Simulation summary

Q: What does r2SCAN+U+rVV10 give for orthorhombic MnVO4 in Imma?
A: The calculated VBM–CBM gap is 1.4 eV.

Q: What does HSE06 give for Sc2TiO5 in Pnma?
A: The calculated VBM–CBM gap is 4.9 eV.

Task: estimate the DD-r2SCANH result for tetragonal lithium calcium orthosilicate in I-42m.
Answer: calculated VBM–CBM gap 9.3 eV

Q: What does HSE06 give for rhombohedral sodium hexahydroxogermanate(IV) in R-3?
A: The calculated VBM–CBM gap is 6.3 eV.

Task: estimate the HSE06 result for ScSbTe3 in Pnma.
Answer: calculated VBM–CBM gap 1.2 eV

Task: estimate the HSE06 result for rhombohedral HgInPSe in R3m.
Answer: calculated VBM–CBM gap 0.6 eV

Task: estimate the r2SCAN result for tetragonal SrScPt in P4/nmm.
Answer: calculated VBM–CBM gap 0.0 eV

Q: What does HSE06 give for monoclinic Zr2Se3S in Pm?
A: The calculated VBM–CBM gap is 1.1 eV.

Q: What does DD-RSH-CAM with spin-orbit coupling give for NaInTe2 in I-42d?
A: The calculated VBM–CBM gap is 2.5 eV.

Task: estimate the r2SCAN result for trigonal Ti2Mn4Al3 in P-3m1.
Answer: calculated VBM–CBM gap 0.0 eV

Q: What does r2SCAN give for Pr3PdPt2Al3 in P-62m (remark: 4f levels left out)?
A: The calculated VBM–CBM gap is 0.0 eV.

Q: What does HSE06 give for monoclinic FeSb3O7 in P2_1?
A: The calculated VBM–CBM gap is 2.6 eV.